Ca2In2I3Cl3 (Cm) by vdW-DF-cx (remark: doubtful) => direction-averaged hole mass mh (harmonic mean) 0.992 m_e
Nb5Ru (P4/mmm, No. 123) by HSE06 hybrid DFT => density of states within about 0.2 eV of the Fermi energy 0.670 states/eV per atom
BaMg2Ag3 (P6/mmm, No. 191) by WC => computed bandgap 0.00 eV
LuAlO3 (R-3c, No. 167) by r2SCAN meta-GGA => frequency of the lowest Γ-point optical mode (negative values denote imaginary frequencies) -73.42 1/cm, mean electronic dielectric constant ε∞ 3.932, n_avg (long-wavelength limit, mean over directions) 1.983, Δn (ne − no) -0.041; vs experiment: LuAlO3 (Pnma): refractive index 1.94 (298 K, Ce-activated)
TaNi5 (F-43m, No. 216), +2.4% [111] uniaxial strain by r2SCAN meta-GGA => lattice parameter along the a axis 6.542 Å, density ρ 11.26 g/cm^3, nearest-neighbor distance averaged over all atoms 2.422 Å, shortest center-to-vertex distance in the Ta coordination polyhedron 2.686 Å, longest center-to-vertex distance in the Ta coordination polyhedron 2.900 Å, ⟨ε⊥⟩ -0.632 %
Na3CdF6 (R3, No. 146) by DFT-LDA (remark: doubtful: it includes the strain energy of another functional's geometry) => E_form -2.39 eV atom⁻¹
Hf6W3Pd2Au (Cmmm, No. 65) by HISS => computed bandgap 0.00 eV
CaSn3Se4 (Pm-3m, No. 221) by r2SCAN meta-GGA (remark: doubtful) => SnSe–CaSe mixing energy (Fm-3m endmembers as reference) -1.494 meV/atom
ZrV3Ru4 (P4/mmm) by DFT (PBEsol) => compression modulus 236 GPa
LaAgMgIn4 (P4/mmm, No. 123) by HSE12s => average volume per atom 25.7 A^3/atom
Sr2CdO3 (Imm2, No. 44) by HSE06 hybrid DFT (remark: without LO-TO splitting) => highest phonon wavenumber at q = 0 (without LO–TO splitting) 490 1/cm
AsPO2F6 (P-1) by HSE06+D3(BJ) => frequency of the lowest Γ-point optical mode (negative values denote imaginary frequencies) 33.57 1/cm